When Ni4ZnSi in C2/m is calculated with DFT-r2SCAN, the density of states at the Fermi level is 0.53 per eV per atom.
When CoNb2Se4S2 in C2/m is calculated with r2SCAN+rVV10, the density of states at the Fermi level is 0.11 per eV per atom.
When Ni3Al2B2 in Cmmm, No. 65 is calculated with DFT-r2SCAN, the density of states at the Fermi level is 0.26 per eV per atom.
We ran DFT-r2SCAN on Nb3CP in Cmcm and found that its density of states at the Fermi level is 0.54 per eV per atom.
When RhBi3 in Im-3, No. 204 is calculated with r2SCAN+rVV10, the density of states at the Fermi level is 0.057 per eV per atom.
When Sr2YGeS5 in Cmc21, No. 36 is calculated with DFT-r2SCAN, the density of states at the Fermi level is 0.038 per eV per atom.
We ran DFT-r2SCAN on Ca3Ni4Si4 in Immm and found that its density of states at the Fermi level is 0.46 per eV per atom.
We ran DFT-r2SCAN on Pd8Se in I4/mmm, No. 139 and found that its density of states at the Fermi level is 1.32 per eV per atom.
We ran DFT-r2SCAN on Hf2ZnN in Cmcm and found that its density of states at the Fermi level is 0.39 per eV per atom.
We ran DFT-r2SCAN on LaPdAs2 in Cmcm, No. 63 and found that its density of states at the Fermi level is 0.40 per eV per atom.
When Ba4SrIn5 in P4/mmm, No. 123 is calculated with DFT-r2SCAN, the density of states at the Fermi level is 0.11 per eV per atom.
We ran DFT-r2SCAN on Y2Ag3Ga in Pmm2, No. 25 and found that its density of states at the Fermi level is 0.50 per eV per atom.